DFT results

Q: What does DFT (r2SCAN) give for ZnBe4Te5 in Cmc21?
A: The formation energy is -0.5 eV/atom.

Task: estimate the r²SCAN+U result for the (1 1 2) surface of magnesium manganese molybdenum oxide (MgMnMo2O8) in C2/m.
Answer: surface energy 0.5 J/m2

Q: What does derived from HSE06, and from the study of self-trapping (r²SCAN, with the carrier's self-interaction removed), with any spin-orbit correction give for Ca3TeO6 in R3?
A: The computed band gap, with any spin-orbit shift, less the depth of the self-trapped electron's level is 2.59 eV.

Q: What does DFT (r2SCAN) give for TiRuBe2 intermetallic in Fm-3m?
A: The net magnetic moment is 0.0 μB/atom.

Task: estimate the r²SCAN+rVV10 result for Tl2SiSe3 in P-1.
Answer: shear modulus 9 GPa and Young's modulus 24 GPa

Task: estimate the r²SCAN+rVV10 result for strontium beryllium iodide (SrBeI4) in I41/amd.
Answer: density 4.29 g/cm³, energy above competing phases 53 meV/atom and cohesive energy 3.19 eV/atom

Task: estimate the DFT (r2SCAN) result for the (0 1 0) surface of bismuth palladium oxide (BiPdO4) in Cmmm.
Answer: work function 6.8 eV

Task: estimate the DFT (r2SCAN) result for copper germanide (Cu8Ge3) in C2/m.
Answer: formation energy 0.1 eV/atom

Task: estimate the HSE06 with spin-orbit coupling result for LiAgHgGeSe4 in I-4.
Answer: excess of the least direct gap over the band gap by HSE06 with spin-orbit coupling 0.00 eV and narrowing of HSE06's band gap by spin-orbit coupling 0.11 eV

Task: estimate the r²SCAN+rVV10 result for Mg3Al2Si3N8 in P21.
Answer: net magnetic moment 0.0 μB/atom

Task: estimate the DFT (r2SCAN) result for Mg4Sb2O9 in P-3c1.
Answer: volume 11 Å³/atom

Q: What does r²SCAN+rVV10 give for indium vanadium fluoride (InVF3) in Pm-3m?
A: The volume is 14 Å³/atom.

Q: What does DFT (r2SCAN) give for zirconium palladium silicide (Zr6Pd16Si7) in Fm-3m?
A: The bulk modulus is 188 GPa.

Q: What does r²SCAN+rVV10 give for Mg10GeTe12 in P3?
A: The density is 3.96 g/cm³, the energy above competing phases is 39 meV/atom and the cohesive energy is 3.12 eV/atom.

Task: estimate the DFT (r2SCAN) result for SrAgScTeO6 in Pc.
Answer: formation energy -2.2 eV/atom

Task: estimate the a search for hops corrected in HSE06 (with a learned potential, which alone relaxed some or all structures) result for 6H-SiC in P63mc (ion: Cu, by: interstitial, directions: 1).
Answer: migration barrier for interstitial Cu along the easiest path, by HSE06 1.63 eV

Task: estimate the a learned potential (on structures that it relaxed and DFT didn't) result for NaBaSnTaO6 in P42/mmc (ion: Cu, by: interstitial, directions: 1).
Answer: migration barrier for interstitial Cu along the easiest path, by a learned potential 3.65 eV

Task: estimate the r²SCAN+rVV10 result for rubidium barium molybdenum oxide (Rb2BaMo2O8) in R-3m.
Answer: net magnetic moment 0.0 μB/atom

Q: What does HSEsol give for K40BiCu7O16Se8 in Fmm2?
A: The computed band gap is 1.7 eV.

Task: estimate the a fit to the RPA's screening (on r²SCAN's bands) result for MgGeS2 in R-3m.
Answer: inverse range of the screening 1.26 Å⁻¹

Q: What does DFT (r2SCAN) give for the (2 0 -3) surface of magnesium aluminum oxide (Mg13Al2O16) in C2/m (remark: may be polar)?
A: The surface energy is 1.6 J/m2.

Q: What does r²SCAN+rVV10 give for La3Te3S in R3c?
A: The net magnetic moment is 0.0 μB/atom.

Task: estimate the DFT (r2SCAN) result for cesium magnesium silver arsenide (Cs2MgAgAs) in Cmcm.
Answer: density 4.42 g/cm³, cohesive energy 2.22 eV/atom and states at Fermi level 0.07 per eV per atom

Q: What does DFT (r2SCAN) give for Tl2Ga2Se3S in C2/c?
A: The formation energy is -0.7 eV/atom.

Task: estimate the DFT (r2SCAN) result for Cs4TeO5 in C2.
Answer: density 5.04 g/cm³, energy above competing phases -72 meV/atom and cohesive energy 3.46 eV/atom

Q: What does DFT (r2SCAN) give for calcium lanthanum nitride (CaLaN3) in Cm?
A: The density is 4.78 g/cm³, the energy above competing phases is -12 meV/atom and the cohesive energy is 5.09 eV/atom.

Task: estimate the DFT (r2SCAN) result for Li3Bi3Te2O12 in Ia-3d.
Answer: density 7.31 g/cm³, energy above competing phases -17 meV/atom and cohesive energy 4.04 eV/atom

Task: estimate the hybrid DFT (HSE06) result for Cu2MgSiSe3S in Pmn21.
Answer: computed band gap 2.5 eV

Q: What does DFT (r2SCAN) give for RhSbSe in P213?
A: The electronic permittivity by r2SCAN is 19.69.

Q: What does hybrid DFT (HSE06) give for Zn(NH2)2 in I-42d?
A: The computed least direct gap is 3.84 eV, the density is 2.25 g/cm³ and the energy above competing phases is 11 meV/atom.
In the lab, Zn(NH2)2 (phase not stated) shows a density of 2.13 g/cm³ (298 K, amorphous powder).

Q: What does hybrid DFT (HSE06) give for sulvanite-type Cu3VSe4?
A: The computed band gap is 1.7 eV.

Q: What does DFT (r2SCAN) give for lithium manganese nitride (Li2MnN) in P6/mmm?
A: The mean surface energy of the equilibrium shape is 0.73 J/m², the flatness of the equilibrium shape is 1 and the formation energy of a 5 nm particle is -0.427 eV per atom.